First-principles data

Calculations on In₄As₃Sb (Pmm2, no. 25) with PBE+D3 yield a calculated VBM–CBM gap of 0.0 eV.
Calculations on GeSiO₄ (P2, no. 3) (-1% uniaxial strain along [001]) with rigid-ion Morse (force field) yield an E(ε) − E(0) of 0.241 meV per atom and a uniaxial normal stress (compression negative) of -0.519 GPa.
With SevenNet-0 (machine-learned potential), we obtain for MgZn₃S₄ (Pm3̄m, no. 221) (at 7.5 GPa) a cell volume per atom of 16 Å³/atom.
Calculations on In3Ga5Sb8 (P3m1) with PET-MAD-S 1.6 (machine-learned potential) yield an elastic stiffness constant C44 of 20.99 GPa, a polycrystalline Poisson's ratio ν (Hill average) of 0.261, an empirically estimated Vickers hardness of 3.896 GPa, an isotropic aggregate V_P of 3.792 km/s, a polycrystalline transverse sound velocity of 2.157 km/s and an elastic-constant Debye temperature T_D of 226.8 K.
Calculations on InScAlN₃ (P3m1, no. 156) with PBEsol yield an average electron effective mass of 0.52 m₀.
With PET-MAD-S 1.6 (machine-learned potential), we obtain for TaNb₂VO₁₀ (Pm, no. 6) a cell volume per atom of 13 Å³/atom.
With PBEsol, we obtain for ZrGeO4 (I-4m2) a static dielectric constant of 13.
Calculations on BiSmCuO₄ (I4mm, no. 107) (+2.4% uniaxial strain along [100]) with PBE yield a net magnetic moment μ of 0.7 μB per atom.
With PET-MAD-S 1.6 (machine-learned potential), we obtain for half-Heusler ScAuSn (F4̄3m, no. 216) an isotropic aggregate V_P of 4.135 km/s, a polycrystalline transverse sound velocity of 2.224 km/s and an elastic-constant Debye temperature T_D of 261.9 K.
With PET-OMat-S (machine-learned potential), we obtain for InGaPSb (P3m1, no. 156) an E_form of -0.1 eV atom⁻¹.
With MACE-MPA-0 (machine-learned potential), we obtain for CuPt-ordered Ga₂AsSb (R3m, no. 160) (+1.5% uniaxial strain along [0001]) an E(ε) − E(0) of 1.674 meV per atom and a uniaxial normal stress (compression negative) of 1.328 GPa.
Calculations on Cd₃HgTe₄ (Cm, no. 8) (-1% biaxial strain in the (010) plane) with PET-OMAD-S (machine-learned potential) yield an E(ε) − E(0) of 1.186 meV per atom and an average of the two in-plane principal stresses (tension taken as positive) of -0.552 GPa.
Calculations on LaCr4Al8 (I4/mmm) with PBE yield an E_form of -0.2 eV atom⁻¹.
With r²SCAN, we obtain for ZrSiC₂ (R3m, no. 160) (remark: without LO-TO splitting) a highest phonon wavenumber at q = 0 (without LO–TO splitting) of 777 cm^-1.
With PET-OMAD-S (machine-learned potential), we obtain for ZrTi₆N₇ (C2/m, no. 12) (+0.8% biaxial strain in the (001) plane) a cell volume per atom of 10 Å³/atom.
Calculations on Ti₂Ni₂GeSi (P2₁/m, no. 11) (-1% biaxial strain in the (010) plane) with WC yield a calculated VBM–CBM gap of 0.0 eV.
Calculations on TiTaCo2 (P4/mmm) with PET-OMat-S (machine-learned potential) yield a lowest optical phonon frequency at Γ (imaginary shown as negative) of 110.8 cm^-1.
Calculations on Ca₃Mg₃Gd₂ (R3̄m, no. 166) (+2.4% biaxial strain in the (0001) plane) with PBEsol yield a largest single-site spin moment (m_max) of 6.925 μ_B, an E(ε) − E(0) of 7.266 meV per atom and an average of the two in-plane principal stresses (tension taken as positive) of 1.618 GPa.
Calculations on Ni₂AuSn (Fm3̄m, no. 225) with PBEsol yield a cell volume per atom of 14 Å³/atom.
With WC, we obtain for PdMg (P4/mmm, no. 123) an elastic stiffness constant C13 of 97.26 GPa, an elastic stiffness constant C33 of 115.1 GPa, an elastic stiffness constant C44 of 69.09 GPa, a polycrystalline Poisson's ratio ν (Hill average) of 0.343, an isotropic aggregate V_P of 4.684 km/s and a polycrystalline transverse sound velocity of 2.288 km/s.
Calculations on AgCuAl₂ (P4mm, no. 99) (on the lattice of AgCuIn2) with LDA yield an electronic DOS in a window of about ±0.2 eV centered on the Fermi energy of 0.426 states/eV per atom.
Calculations on Sr₂AgInO₄ (P4/mmm, no. 123) with PBE (remark: doubtful) yield a hole effective mass m_h* harmonically averaged over directions of 0.640 m₀.
Calculations on BaSrTi₂O₆ (Fm3̄m, no. 225) (+1.5% biaxial strain in the (110) plane, other dimensions held) with PBE yield an E(ε) − E(0) of 6.498 meV per atom and an average of the two in-plane principal stresses (tension taken as positive) of 5.610 GPa.
Calculations on a sheet of Ti2Si2S4TeSe3 (on the lattice of Sn2Si2S4TeSe3) with PBEsol (remark: doubtful: a control may not isolate what it is meant to, or may not be quite as described) yield a work function Φ of 5.5 eV.
With PBEsol, we obtain for LiRh₂Sn (Fm3̄m, no. 225) a cell volume per atom of 14 Å³/atom.
With PET-OMat-S (machine-learned potential), we obtain for NbZr2MoB8 (Pmmm) an E_form of -0.7 eV atom⁻¹.
Calculations on CsPbF₃ (I4/mcm, no. 140) with LDA (remark: doubtful: it includes the strain energy of another functional's geometry) yield a relative energy E_rel (reference: Pm3̄m structure) of -10.77 meV per atom.
Calculations on Ni₈CO (P4/mmm, no. 123) (spins ferromagnetic) with rVV10 yield a calculated VBM–CBM gap of 0.0 eV.
With mBJ, we obtain for TiGeSiO6 (P2) (-1% biaxial strain in the (001) plane) (remark: doubtful) a hole effective mass m_h* harmonically averaged over directions of 3.617 m₀.
With PBE+D3(BJ), we obtain for Na₂Te₃ (Cmce, no. 64) an average electron effective mass of 0.19 m₀.
Calculations on BPO₄ (I222, no. 23) (+3% uniaxial strain along [100]) with HSE06@PBE yield a calculated direct band gap of 8.049 eV.
Calculations on YIn2GaO6 (R3) (on the lattice of BiIn2GaO6) with PET-MAD-S 1.6 (machine-learned potential) yield an elastic stiffness constant C44 of 60.91 GPa.